Calculations on NiAu2Si [I4/mmm] with DFT (PBEsol) yield a frequency of the lowest Γ-point optical mode (negative values denote imaginary frequencies) of -28.81 1/cm. Calculations on CoPtCu [Imm2] with hybrid DFT (HSE06) yield a frequency of the lowest Γ-point optical mode (negative values denote imaginary frequencies) of 114.8 1/cm. With DFT (PBEsol), we obtain for HgZn5S4Te2 [R3, rhombohedral] (shear strain of +4.5% between the [11-20] and [0001] directions) a frequency of the lowest Γ-point optical mode (negative values denote imaginary frequencies) of 40.24 1/cm. With DFT (r2SCAN), we obtain for AgMn2InTe4 [I-42m, tetragonal] (biaxial ε∥ = -0.75%, (001) plane) a frequency of the lowest Γ-point optical mode (negative values denote imaginary frequencies) of 37.40 1/cm. Calculations on NbAgCo3Ni [R3m, rhombohedral] (biaxial ε∥ = +1.5%, (0001) plane) with DFT (PBEsol) yield a frequency of the lowest Γ-point optical mode (negative values denote imaginary frequencies) of 124.3 1/cm. Calculations on ScGaAlN3 [Imm2, orthorhombic] (under uniaxial strain of +1.5% in the [010] direction) with DFT (PBEsol) yield a frequency of the lowest Γ-point optical mode (negative values denote imaginary frequencies) of 71.06 1/cm. With MACE-MPA-0 (machine-learned potential), we obtain for Ag2In2SnSb [P-4m2] a frequency of the lowest Γ-point optical mode (negative values denote imaginary frequencies) of 21.75 1/cm. Calculations on MgZn3S3Se [Amm2, orthorhombic] with DFT (r2SCAN) yield a frequency of the lowest Γ-point optical mode (negative values denote imaginary frequencies) of 67.36 1/cm, a ⟨ε∞⟩ of 5.199 and a direction-averaged n(0) of 2.280. Calculations on Mg2AlIn3O8 [R-3m, rhombohedral] with MACE-MPA-0 (machine-learned potential) yield a frequency of the lowest Γ-point optical mode (negative values denote imaginary frequencies) of 80.26 1/cm. With DFT (PBEsol), we obtain for CaRhSiN [P4/nmm, tetragonal] a frequency of the lowest Γ-point optical mode (negative values denote imaginary frequencies) of 104.2 1/cm, a phonon resistivity ρph perpendicular to c at T = 300 K of 30.91 micro-ohm cm, a c-axis electron-phonon resistivity at 300 K of 182.3 micro-ohm cm, an electron-phonon mass enhancement parameter λ of 0.249 and an electronic mean free path at T = 300 K of 14.29 nm. Calculations on Zr6WPt [I4/mmm, tetragonal] (3 GPa) with DFT (PBEsol) yield a frequency of the lowest Γ-point optical mode (negative values denote imaginary frequencies) of 102.6 1/cm. With SevenNet-0 (machine-learned potential), we obtain for rutile vanadium(IV) oxide (+1.5% (110) biaxial strain, out-of-plane dimension fixed) a frequency of the lowest Γ-point optical mode (negative values denote imaginary frequencies) of -127.5 1/cm.